formula	space group	case	functional	remark	result
gas-phase EI fragmentation pathway LaCl2Br + e⁻ → LaCl2 + Br⁺ + 2e⁻	-	-	B2GP-PLYP-D3(BJ)//ωB97X-D3(BJ)	not checked against measurements	thermodynamic threshold (T = 0 K) 16.33 eV
gas-phase EI fragmentation pathway CoOBr + e⁻ → CoO + Br⁺ + 2e⁻	-	-	CCSD(T)//ωB97X-D3(BJ)	not checked against measurements	thermodynamic threshold (T = 0 K) 15.11 eV
non-crystalline In–Ga–Zn oxide with [In]:[Ga]:[Zn] = 1:1:4	-	O atom (neighbours Ga at 1.83 Å (which has 5 O), Zn at 1.95 Å (4 O), In at 2.06 Å (6 O)), defect-free, quenched sample 3, 1 eV broadening, energy scale calibrated to ZnO's measured peak	LAK with a full core hole on r2SCAN geometries	not checked against measurements; a learned potential made the glass	O K-edge absorption cross section at the 1st of 3 peaks 1.14 Mb; cross section at the 2nd of 3 maxima in the O K-edge NEXAFS 0.73 Mb; σ_abs at the 3rd of 3 O K-edge peaks 0.45 Mb
gaseous Rh(PH3)	-	name: (phosphine)rhodium	ωB97M-V//ωB97X-D3(BJ)	-	change in cation energy upon geometry optimization from the neutral structure -0.22 eV
cleavage of oxygen from surface-bound HCHO, with CH2 and O both staying adsorbed, on Mo5Si3(110) terminated by silicon	-	-	rev-vdW-DF2	this method missed its lab check	barrier height from the adsorbed reactant to the transition state 1.07 eV; apparent activation energy relative to the gas-phase reactant -0.85 eV
pristine molybdenum (110) substrate	-	Mo atom (bonded to 6 F) of intact adsorbed MoF6, coverage 0.89 per nm²	PBEsol ΔSCF on r2SCAN+rVV10 geometries	its lab check passed, but had no case like this; at best metastable, as a reacted form is lower; about the mean of a spin-split line; less sure for a transition metal in a compound	BE(Mo 3d5/2) relative to the Fermi edge with single-line experimental calibration 229.94 eV; binding energy offset of the molybdenum 3d5/2 photoemission peak from the substrate's own peak 2.05 eV
Li + Bi system (two neutral atoms in free space)	-	lowest electronic state found, spin-unrestricted	scalar-relativistic r2SCAN	-	expectation value of the total spin-squared operator S² at r = 1.5 Å 0.00; expectation value of the total spin-squared operator S² at r = 1.6 Å 2.01; expectation value of the total spin-squared operator S² at r = 1.8 Å 2.01; expectation value of the total spin-squared operator S² at r = 2 Å 2.01; expectation value of the total spin-squared operator S² at r = 2.2 Å 2.01; expectation value of the total spin-squared operator S² at r = 2.4 Å 2.01
H2(ads) → 2 H(ads) on Rh(111) covered with 3.0 PF3 nm⁻²	-	1.01 nm² cell	r2SCAN+rVV10//rev-vdW-DF2	the same calculation in rev-vdW-DF2 missed its lab check on clean surfaces' barriers; the slab's lower magnetic state isn't used	reverse activation barrier from the separately adsorbed products 0.62 eV; apparent activation energy relative to the gas-phase reactant -0.64 eV; change in apparent activation energy relative to the clean surface, both measured from the gas phase 0.00 eV
m-hafnium oxide	-	fluorine on the oxygen site paired with a vacancy on the oxygen sublattice, charge -2, spin 1/2, on the O site with 4 Hf at a mean 2.20 Å and the O site with 3 Hf at a mean 2.08 Å, about C1 symmetry, nucleus: O with 4 Hf at 2.08 to 2.26 Å, 2.13 Å from the atom with the most spin	DD-PBE0 on HSE06 geometries	-	a_iso(¹⁷O) -6.15 MHz; ¹⁷O axial hyperfine parameter b with A∥ = a + 2b -5.48 MHz; nuclear quadrupole coupling constant of ¹⁷O -0.97 MHz; local spin population from Voronoi analysis 0.074 electrons
initially bare Pt(111), after adsorbing 11.2 Br per nm²	-	reaction Br(g) → Br(surface), 0.80 nm² cell	rev-vdW-DF2//r2SCAN+rVV10	r2SCAN+rVV10 missed its lab check; a rebuilt layer, which a real surface needn't reach; r2SCAN+rVV10's magnetism here may be an artefact	avg. reaction energy, zero to current coverage -2.27 eV
e + Mg(SiH3)Cl → SiH3 + MgCl+ + 2e (dissociative ionization, gas phase)	-	-	CCSD(T)//ωB97X-D3(BJ)	not checked against measurements	thermodynamic threshold (T = 0 K) 10.25 eV
amorphous InGaZnO4 of low density (5.24 g/cm³)	-	O atom (bonded to 2 In and 1 Ga at 1.82 to 2.29 Å), defect-free, quenched sample 3	HSE06 on r2SCAN geometries	such values missed their lab check; a learned potential made the glass	oxygen-17 quadrupolar coupling C_Q 4.54 MHz
gaseous GaH(NMe2)2	-	name: bis(dimethylamido)hydridogallium	binary-encounter-Bethe (BEB) theory on Hartree-Fock orbitals with an ωB97M-V threshold	not checked against measurements	electron-impact ionization rate constant (Maxwellian EEDF, Te = 2 eV) 6.6e-16 m³/s; electron-impact ionization rate constant (Maxwellian EEDF, Te = 3 eV) 4.3e-15 m³/s; electron-impact ionization rate constant (Maxwellian EEDF, Te = 5 eV) 2.5e-14 m³/s; electron-impact ionization rate constant (Maxwellian EEDF, Te = 10 eV) 1.3e-13 m³/s
AlN(0001) surface terminated by NH2 on three quarters of the top Al and by NH3 on the remaining quarter	-	MoOCl4 adsorbed, 1.00 nm² cell, gas at 10 Pa	transition-state theory on r2SCAN+rVV10	not checked against measurements; an electron probably moves on adsorption; the adsorbed molecule is an ion; the polar slab has an unscreened field	common logarithm of the fraction of sites occupied by the intact molecule at equilibrium at 250 °C, disregarding reactions -5.2
gaseous IrHF3	-	name: trifluorohydridoiridium	binary-encounter-Bethe (BEB) theory on Hartree-Fock orbitals with an ωB97M-V threshold	not checked against measurements; its ionization threshold is unsure; Hartree-Fock's electronic state may differ from DFT's	electron-impact ionization rate constant (Maxwellian EEDF, Te = 2 eV) 3.3e-17 m³/s; electron-impact ionization rate constant (Maxwellian EEDF, Te = 3 eV) 4.2e-16 m³/s; electron-impact ionization rate constant (Maxwellian EEDF, Te = 5 eV) 4.3e-15 m³/s; electron-impact ionization rate constant (Maxwellian EEDF, Te = 10 eV) 3.3e-14 m³/s
gas-phase reaction SiCl3(NHEt) → SiCl3 + NHEt	-	-	a collision-limit estimate on CCSD(T)//PBE0-D3(BJ)	not checked against measurements	log₁₀ of the upper-bound high-pressure-limit rate coefficient in s⁻¹ at 200 °C -29.2; log₁₀ of the upper-bound high-pressure-limit rate coefficient in s⁻¹ at 300 °C -20.7; log₁₀ of the upper-bound high-pressure-limit rate coefficient in s⁻¹ at 400 °C -14.8
Pb2Li7	P-3m1, No. 164	r2SCAN structure	LAK + Boltzmann transport with a constant mean free path	not checked against measurements	transverse orbital magnetoresistance Δρ/ρ at Bλ = 100 T nm (averaged over three axes) 1.6 %; transverse orbital magnetoresistance Δρ/ρ at Bλ = 1000 T nm (averaged over three axes) 49 %; longitudinal orbital MR ratio [ρ(B) − ρ(0)]/ρ(0) at Bℓ = 100 T nm, three-axis mean 0.58 %; longitudinal orbital MR ratio [ρ(B) − ρ(0)]/ρ(0) at Bℓ = 1000 T nm, three-axis mean 11 %
HCl(a) + O(a) → OH(a) + Cl(a) on W(110)	-	-	RPBE//rev-vdW-DF2	not checked against measurements	reaction energy for separately adsorbed reactants and products -0.88 eV
N3≡Ga• dangling bond near the SiO2/GaN polar-face interfaces	-	0.7 Å into the GaN from interface 1, the Ga face, (0001), of GaN against SiO2, total charge 0, reaction: Ga-H → bare Ga + H on a nearby anion	r2SCAN + harmonic transition-state theory	one path at one site in one model; only H's modes are counted; no tunnelling; not checked against measurements	kH/kD for the forward reaction at 125 °C 2.2; kH/kD for the forward reaction at 400 °C 1.7
otherwise H-terminated Ge(110)	-	reaction PH3(g) → PH2* + H* (dissociative adsorption) at two bonded surface atoms (bare Ge and bare Ge), 1.36 nm² cell	RPBE//r2SCAN+rVV10	not checked against measurements	adsorption energy before reaction (negative if bound) -0.18 eV; reaction energy from separated reactants to product -0.78 eV
H3PO4-promoted Si–N hydrolysis of the silicon nitride model cluster Si(NHSiH3)(OH)2-NHSiH3 in water	-	3 further explicit waters, etchant at 1 mol/L, associative path	ωB97M-V/C-PCM//B3LYP-D4	this method missed its lab check	ΔG(TS4) vs. separated reactants (Si–N cleavage, 25 °C) 20.5 kJ mol⁻¹; G(product complex) − G(separated reactants) at 25 °C -29.6 kJ mol⁻¹
dissociation of adsorbed CH3CHO into adsorbed CH3CO and H on the Ni/Si-terminated NiSi(111) surface	-	-	RPBE//rev-vdW-DF2	-	barrier height from the adsorbed reactant to the transition state 0.83 eV; apparent activation energy relative to the gas-phase reactant -0.41 eV
bare Ru(0001)	-	reaction [C5H14NSi]* + Hf(OiPr)4 → OiPr* + [C5H14NSi]Hf(OiPr)3* (Hf(OiPr)4 = tetraisopropoxohafnium) at a full inhibitor layer of (dimethylamino)trimethylsilane (bound by SiMe3(NMe2) → SiC5H14N* + ½ H2; 1.9 per nm²), 1.57 nm² cell	optB88-vdW//r2SCAN+rVV10	not checked against measurements	energy of the adsorbed products relative to the separated reactants 0.09 eV
HfAl3	I4/mmm, No. 139	carbon interstitial defect, D022 structure	GGA-PBEsol	not checked against measurements	formation energy relative to the most stable C site in the extreme Al-rich limit, where a native defect has zero formation energy 0.00 eV; formation energy relative to the most stable C site in the extreme Hf-rich limit, where a native defect has zero formation energy 0.00 eV; E_f − E_f,min for C sites at mid-range chemical potentials 0.00 eV